DFT results

the reaction C2H4* + O* → CH2CH* + OH* on Rh(211) was studied in harmonic transition-state theory on r2SCAN+rVV10//rev-vdW-DF2 (remark: the same calculation in rev-vdW-DF2 missed its lab check on barriers; the slab's lower magnetic state isn't used), where its log10 of the forward rate constant in site⁻¹ s⁻¹ at 200 °C and unit coverages equals 1.1, its log10 of the forward rate constant in site⁻¹ s⁻¹ at 300 °C and unit coverages equals 3.0, its log10 of the forward rate constant in site⁻¹ s⁻¹ at 400 °C and unit coverages equals 4.4 and its log10 of the reverse rate coefficient in s⁻¹ per surface site at 300 °C, for unit coverages of the reacting species equals 1.5. Within harmonic transition-state theory on r2SCAN+rVV10//rev-vdW-DF2, the Ru(10-15) surface reaction cyclo[C(CC)CCCHCHCH](ad) → cyclo[CCCCHCHCH](ad) + C2(ad) (remark: the same calculation in rev-vdW-DF2 missed its lab check on barriers) is found to have a log10 of the forward rate constant in s⁻¹ at 200 °C of -1.4, a log10 of the forward rate constant in s⁻¹ at 300 °C of 1.2, a log10 of the forward rate constant in s⁻¹ at 400 °C of 3.1 and a log10 of the reverse rate coefficient in s⁻¹ per surface site at 300 °C, for unit coverages of the reacting species of 0.4. Within harmonic transition-state theory on optB88-vdW//rev-vdW-DF2, SiClCH3(ads) → SiCH3(ads) + Cl(ads) on the Mo(110) surface (remark: the same calculation in rev-vdW-DF2 missed its lab check on barriers; the saddle is mainly another motion than the bond's breaking) is found to have a log10 of the forward rate constant in s⁻¹ at 200 °C of 12.6, a log10 of the forward rate constant in s⁻¹ at 300 °C of 12.6, a log10 of the forward rate constant in s⁻¹ at 400 °C of 12.6 and a log10 of the reverse rate coefficient in s⁻¹ per surface site at 300 °C, for unit coverages of the reacting species of -1.9. Within harmonic transition-state theory on rev-vdW-DF2, the reaction C2H5* + O* → CH3CH* + OH* on Ir(111) (remark: this method missed its lab check on barriers) is found to have a log10 of the forward rate constant in site⁻¹ s⁻¹ at 200 °C and unit coverages of 1.8, a log10 of the forward rate constant in site⁻¹ s⁻¹ at 300 °C and unit coverages of 3.7, a log10 of the forward rate constant in site⁻¹ s⁻¹ at 400 °C and unit coverages of 5.1 and a log10 of the reverse rate coefficient in s⁻¹ per surface site at 300 °C, for unit coverages of the reacting species of 4.5. Within harmonic transition-state theory on optB88-vdW//rev-vdW-DF2, the reaction WH2Cp2* + H* → WH2(Cp)* + CpH* on W(110) (remark: the same calculation in rev-vdW-DF2 missed its lab check on barriers; the barrier may be far too high, as the path may not begin at the reactant's lowest pose; only an estimate, as no saddle converged) is found to have a log10 of the forward rate constant in site⁻¹ s⁻¹ at 200 °C and unit coverages of -4.5, a log10 of the forward rate constant in site⁻¹ s⁻¹ at 300 °C and unit coverages of -1.5, a log10 of the forward rate constant in site⁻¹ s⁻¹ at 400 °C and unit coverages of 0.7 and a log10 of the reverse rate coefficient in s⁻¹ per surface site at 300 °C, for unit coverages of the reacting species of 1.2. scission of CH2CH* into CH2C* and H* on the (011) face of PtSi terminated by Si (axes b < a < c) was studied in harmonic transition-state theory on optB88-vdW//rev-vdW-DF2 (remark: the same calculation in rev-vdW-DF2 missed its lab check on barriers), where its log10 of the forward rate constant in s⁻¹ at 200 °C equals -7.2, its log10 of the forward rate constant in s⁻¹ at 300 °C equals -3.6 and its log10 of the forward rate constant in s⁻¹ at 400 °C equals -1.1. Within harmonic transition-state theory on RPBE//rev-vdW-DF2, CF3C(O)CC(CF)O(ads) → CF2C(O)CC(CF)O(ads) + F(ads) on the Cu(111) surface is found to have a log10 of the forward rate constant in s⁻¹ at 200 °C of 3.4, a log10 of the forward rate constant in s⁻¹ at 300 °C of 5.1, a log10 of the forward rate constant in s⁻¹ at 400 °C of 6.3 and a log10 of the reverse rate coefficient in s⁻¹ per surface site at 300 °C, for unit coverages of the reacting species of 10.1. the reaction TiI4* + H* → TiI3* + HI* on Si-terminated TiSi(210) (axes b < c < a) was studied in harmonic transition-state theory on rev-vdW-DF2 (remark: this method missed its lab check on barriers; probably too high; no saddle, and the path may rise further), where its log10 of the forward rate constant in site⁻¹ s⁻¹ at 200 °C and unit coverages equals -7.1, its log10 of the forward rate constant in site⁻¹ s⁻¹ at 300 °C and unit coverages equals -3.3, its log10 of the forward rate constant in site⁻¹ s⁻¹ at 400 °C and unit coverages equals -0.7 and its log10 of the reverse rate coefficient in s⁻¹ per surface site at 300 °C, for unit coverages of the reacting species equals 4.6. Within harmonic transition-state theory on optB88-vdW//rev-vdW-DF2, the reaction Al(CH3)Cl2* → Al(CH3)Cl* + Cl* on Al-terminated Al3Ta(110) (remark: the same calculation in rev-vdW-DF2 missed its lab check on barriers) is found to have a log10 of the forward rate constant in s⁻¹ at 200 °C of 7.7, a log10 of the forward rate constant in s⁻¹ at 300 °C of 8.6, a log10 of the forward rate constant in s⁻¹ at 400 °C of 9.3, a log10 of the reverse rate coefficient in s⁻¹ per surface site at 300 °C, for unit coverages of the reacting species of 12.3 and a log10 γ at 300 °C, γ = reaction probability per gas-surface collision of 0.0. the reaction Al(N(CH3)2)3* + Ti(N(CH3)2)2Cl2* → Al(N(CH3)2)3Cl* + Ti(N(CH3)2)2Cl* on Al-terminated Al3Ti(110) was studied in harmonic transition-state theory on optB88-vdW//rev-vdW-DF2 (remark: the same calculation in rev-vdW-DF2 missed its lab check on barriers; close to its periodic image, so may depend on the cell's size; a much lower path may exist), where its log10 of the forward rate constant in site⁻¹ s⁻¹ at 200 °C and unit coverages equals -0.6, its log10 of the forward rate constant in site⁻¹ s⁻¹ at 300 °C and unit coverages equals 2.0, its log10 of the forward rate constant in site⁻¹ s⁻¹ at 400 °C and unit coverages equals 3.8 and its log10 of the reverse rate coefficient in s⁻¹ per surface site at 300 °C, for unit coverages of the reacting species equals 3.5. the dissociation step *CCHCCHC → *CCHC + *CHC on the (0001) facet of Co was studied in harmonic transition-state theory on rev-vdW-DF2 (remark: this method missed its lab check on barriers; the barrier may be too low, as DFT didn't follow the whole path), where its log10 of the forward rate constant in s⁻¹ at 200 °C equals 1.0, its log10 of the forward rate constant in s⁻¹ at 300 °C equals 3.2, its log10 of the forward rate constant in s⁻¹ at 400 °C equals 4.7 and its log10 of the reverse rate coefficient in s⁻¹ per surface site at 300 °C, for unit coverages of the reacting species equals 5.1. Within harmonic transition-state theory on rev-vdW-DF2, the reaction cyclo[CCCCHCH]* → CCHCHCC* on Al/Ir-terminated IrAl(110) (remark: this method missed its lab check on barriers) is found to have a log10 of the forward rate constant in s⁻¹ at 200 °C of 5.0, a log10 of the forward rate constant in s⁻¹ at 300 °C of 6.5, a log10 of the forward rate constant in s⁻¹ at 400 °C of 7.5 and a log10(k_−1/s⁻¹), reverse step, T = 300 °C of -1.5. Within harmonic transition-state theory on optB88-vdW//rev-vdW-DF2, SiHF3* dissociation into SiHF2* and F* on the Si-terminated C49-TiSi2(021) surface (a < c < b) (remark: the same calculation in rev-vdW-DF2 missed its lab check on barriers) is found to have a log10 of the forward rate constant in s⁻¹ at 200 °C of 5.7, a log10 of the forward rate constant in s⁻¹ at 300 °C of 6.7, a log10 of the forward rate constant in s⁻¹ at 400 °C of 7.4, a log10 of the reverse rate coefficient in s⁻¹ per surface site at 300 °C, for unit coverages of the reacting species of 5.2 and a log10 γ at 300 °C, γ = reaction probability per gas-surface collision of -6.4. the reaction SiH4* + Br* → SiH3* + HBr* on Si-terminated tetragonal MoSi2(112) was studied in harmonic transition-state theory on r2SCAN+rVV10//rev-vdW-DF2 (remark: the same calculation in rev-vdW-DF2 missed its lab check on barriers), where its log10 of the forward rate constant in site⁻¹ s⁻¹ at 200 °C and unit coverages equals -2.8, its log10 of the forward rate constant in site⁻¹ s⁻¹ at 300 °C and unit coverages equals -0.3, its log10 of the forward rate constant in site⁻¹ s⁻¹ at 400 °C and unit coverages equals 1.4 and its log10 of the reverse rate coefficient in s⁻¹ per surface site at 300 °C, for unit coverages of the reacting species equals 6.3. Within harmonic transition-state theory on rev-vdW-DF2, the reaction Al(N(CH3)3)* → Al* + N(CH3)3* on Al-terminated γ-TiAl(110) (remark: this method missed its lab check on barriers) is found to have a log10 of the forward rate constant in s⁻¹ at 200 °C of 4.6, a log10 of the forward rate constant in s⁻¹ at 300 °C of 6.1, a log10 of the forward rate constant in s⁻¹ at 400 °C of 7.2 and a log10 of the reverse rate coefficient in s⁻¹ per surface site at 300 °C, for unit coverages of the reacting species of 8.1. Within harmonic transition-state theory on r2SCAN+rVV10//rev-vdW-DF2, loss of one H atom from adsorbed SiHCl3 to the surface, forming SiCl3* and H*, on Si-terminated CoSi2(111) (remark: the same calculation in rev-vdW-DF2 missed its lab check on barriers) is found to have a log10 of the forward rate constant in s⁻¹ at 200 °C of 7.3, a log10 of the forward rate constant in s⁻¹ at 300 °C of 8.2, a log10 of the forward rate constant in s⁻¹ at 400 °C of 8.8, a log10 of the reverse rate coefficient in s⁻¹ per surface site at 300 °C, for unit coverages of the reacting species of -2.1 and a log10 γ at 300 °C, γ = reaction probability per gas-surface collision of -4.5.